Simulation summary

- BaAuUTe3 (space group Cmcm, No. 63): HSE06 computed VBM–CBM gap 0.48 eV
- HgZnTe2 (space group R3m, No. 160): r²SCAN+rVV10 n-type DOS effective mass 0.045 mₑ, effective density of states for electrons at room temperature 2.4e+17 per cm³, E_CB2 − E_CB1 1.07 eV, effective hole mass 0.41 mₑ, m*_DOS,h 0.99 mₑ, hole effective density of states (Nv) at room temperature 2.5e+19 per cm³
- Ag6AuGa (space group P4/mmm): r²SCAN mean ε2 over 800–2500 nm (interband only, no Drude term) 47
- Mg3VIr4 (space group P4/mmm, No. 123): r²SCAN spectral reflectance R(λ) at 450 nm 61 %, spectral reflectance R(λ) at 550 nm 59 %, spectral reflectance R(λ) at 633 nm 55 %, spectral reflectance R(λ) at 650 nm 54 %
- BaNpSe3 (space group Pnma, No. 62): r²SCAN+rVV10 formation enthalpy -1.97 eV per atom
- ZrNb2Si (space group Cmcm, No. 63): r²SCAN mean Bader effective charge Q_B of Zr 1.24 e, mean Bader effective charge Q_B of Nb 0.21 e, mean Bader effective charge Q_B of Si -1.65 e
- Na5P3O10 (space group C2/c): r²SCAN second-order elastic constant C44 25.5 GPa, second-order elastic constant C55 30.7 GPa, second-order elastic constant C66 24.0 GPa, second-order elastic constant C15 21.7 GPa, second-order elastic constant C25 -3.4 GPa, second-order elastic constant C35 6.5 GPa
- Y2FeIn3 (space group P63/mmc): r²SCAN Y 4d partial density of states at the Fermi level per eV per Y atom 0.88, Fe 3d partial density of states at the Fermi level per eV per Fe atom 0.64, In 5s partial density of states at the Fermi level per eV per In atom 0.040, In 5p partial density of states at the Fermi level per eV per In atom 0.19